First-principles data

methylated a-SiO2 representing SiOCH, with surface densities of 2.8 nm⁻² for Si-CH3 and 1.4 nm⁻² for OH, methanesulfonic acid adsorbed, surface cell area 1.45 nm², p = 10 Pa
functional: transition-state theory on r2SCAN+rVV10
remark: not checked against measurements; one patch of a glass that a learned potential made; the slab may have a lower form
log10 of the equilibrium fractional coverage by the intact molecule, ignoring reactions (250 °C): -4.9